r2SCAN+rVV10 predicts that ErOBr [P4/nmm] has a ΔHf of -3.3 eV per atom. r2SCAN gives Cu5Pd6V [Cmmm] an elastic constant C11 of 238 GPa, an elastic constant C12 of 108 GPa, an elastic constant C13 of 169 GPa, an elastic constant C22 of 235 GPa, an elastic constant C23 of 166 GPa and an elastic constant C33 of 184 GPa. HSE06 gives farringtonite-type MgCo2P2O8 a computed minimum direct band gap of 4.94 eV. r2SCAN predicts that Rb2SrThO4 [P2/m] has an energy separation between the two highest valence bands of 0.27 eV. r2SCAN predicts that SrNiIrB2 [I-4m2] has an average Bader volume of Sr of 18.1 Å³, an average Bader volume of Ni of 11.9 Å³, an average Bader volume of Ir of 19.7 Å³ and an average Bader volume of B of 12.4 Å³. r2SCAN+U predicts that V2MgO2F6 [C2] has an effective valence band density of states (300 K) of 8.8e+20 cm⁻³, an energy offset ΔE to the next same-spin valence band of 0.08 eV and a magnitude of the VBM offset between spin channels of 1.89 eV. r2SCAN with spin–orbit coupling gives SnCaS3 [Pnma] a r2SCAN+SOC band gap of 1.13 eV. In the lab, SnCaS3 (orthorhombic, Pnma) shows a band gap of 1.72 eV (film). r2SCAN gives NiPd6Cu5 [Cmmm] a ΔHf of -0.1 eV per atom. r2SCAN gives SrWO2N [P1] a product of resistivity and electron mean free path along the least favourable axis of 65.7 ×10⁻¹⁶ Ω m². r2SCAN gives Pd2OCl2 [I41/amd] a shear modulus of 13.2 GPa, a modulus of elasticity in tension of 36.7 GPa, a Poisson's ratio ν of 0.39, a crystallographic density Dx of 4.97 g/cm^3, a K of 54.4 GPa and a universal anisotropic index of 3.2. r2SCAN gives ZnLiKH4 [P63] a minimum Zn–H interatomic distance of 1.63 angstrom, a minimum Li–H interatomic distance of 1.83 angstrom and a minimum K–H interatomic distance of 2.80 angstrom. r2SCAN gives Sr2Sb2O5 [Pnma] an average Bader volume of Sr of 17.6 Å³, an average Bader volume of Sb of 22.3 Å³ and an average Bader volume of O of 17.0 Å³.